Calculated properties

DFT-HSE06 run on GaAlSb₂ (space group Pmn2₁), (100) surface, d_slab = 13.0 Å finished: calculated band gap E_g = 1.4 eV
DFT-r2SCAN run on stannite-type Cu₂CdGeTe₄, Bi incorporated on the Cd sublattice, substituted fraction x = 1/4 finished: calculated energy gap between occupied and unoccupied states = 0.000 eV
vdW-DF2 run on Ba2CaRuO6 (space group Fm-3m), (110) surface, 11.7 Å film (remark: not the ground state) finished: calculated band gap E_g = 0.0 eV
DFT-PBEsol run on kotulskite (PdTe) (space group P6₃/mmc), Li incorporated on the Pd sublattice, substituted fraction x = 1/16 finished: energy of substitution = -0.8 eV
HSEsol run on Mn₂Ga₂Si, (0001)-oriented slab, roughly 10 angstroms thick, using the ordered phase's crystallographic axes, outermost gallium atoms replaced by aluminum finished: density of states within about 0.2 eV of the Fermi energy = 0.347 states/eV per atom, spin polarisation in the vicinity of the Fermi level = -54.69 %, maximum atom-resolved spin moment = 3.661 μB
r2SCAN+D3(BJ)-ATM run on Nb12MoAl3 (space group Pmmm), neutral Nb vacancy (site 5 of 5), 32-atom cell finished: density of states within about 0.4 eV of the Fermi energy = 0.914 states/eV per atom
DFT-PBEsol run on In5AsSb4 (space group Cm), neutral H interstitial, 30-atom cell, from the pure elements (remark: doubtful) finished: defect formation enthalpy ΔH_f = 0.8 eV
vdW-DF run on Ba₃Sr (space group C2/m), (100) surface, d_slab = 15.3 Å finished: work function = 0.5 eV
DFT-PBEsol run on K₅AuP₂ (space group R-3m) finished: G_VRH = 9.08 GPa, aggregate Young's modulus Y (VRH) = 23.94 GPa, C11 = 38.39 GPa, C12 = 18.99 GPa, C13 = 6.57 GPa
DFT-PBEsol run on Pb₅CdS₆ (space group P-3m1) finished: calculated largest energy gap near the Fermi level = 0.331 eV, calculated energy gap between occupied and unoccupied states = 0.331 eV
DFT-r2SCAN run on TaRu₂RhAl₂ (space group P4mm), neutral Al vacancy defect (next to 5 Al, 4 Rh, 4 Ru and 1 Ta), cell size N_atoms = 48 finished: average outward displacement of the defect's nearest neighbors = -0.029 Å, displacement d_max of the most displaced host atom = 0.111 Å
DFT-PBEsol run on Hf₅Ti₃C₈ (space group Cm), N incorporated on the C sublattice (site 4 of 8), substituted fraction x = 1/24 finished: density of states within about 0.4 eV of the Fermi energy = 0.154 states/eV per atom
HISS run on CuMoO₄-III (space group P-1) (remark: not the ground state) finished: calculated largest energy gap near the Fermi level = 3.600 eV, calculated energy gap between occupied and unoccupied states = 3.600 eV, maximum atom-resolved spin moment = 0.802 μB
HSE06+D3(BJ) run on ThBrCl (space group P2₁/m), 2D form, number of layers: 2 finished: density of states within about 0.2 eV of the Fermi energy = 0.319 states/eV per atom
DFT-HSE06 run on Ba2PbF6 (space group Immm), (100) surface, 8.6 Å film finished: electron affinity χ = 0.6 eV
DFT (LDA) run on 2H-WTe₂, 2D form, 1 monolayer finished: electron affinity χ = 3.9 eV